First-principles data

Calculations on trigonal Cd<sub>3</sub>SeTe<sub>2</sub> (space group P-3m1, No. 164) with PET-OMAD-S (machine-learned potential) yield a volume of 25.4 Å³ per atom.